Computed values

Task: estimate the HSE06@PBE result for Cd₄S₃Se in Cm.
Answer: calculated bandgap 1.83 eV